Simulation summary

## La2InGaSe5 (#36)
r2SCAN+rVV10 results
mean Bader basin volume (La): 22.4 Å³
mean Bader basin volume (In): 29.3 Å³
mean Bader basin volume (Ga): 14.4 Å³
mean Bader basin volume (Se): 32.9 Å³

## BaIn2P2 (#11)
r2SCAN+rVV10 results
mean electron effective mass: 0.28 electron masses